Simulation summary

We ran LDA on the O_{N} defect (next to 2 Nb and 4 Ti) in CN3Nb2Ti2 (I4/mmm, #139) (1 in 12) and found that its density of states within about 0.4 eV of the Fermi energy is 0.427 states/eV per atom. We ran PBEsol on a neutral Zr vacancy in Hf2Zr2CN3 (P-3m1) (32-atom cell) and found that its density of states within about 0.4 eV of the Fermi energy is 0.255 states/eV per atom.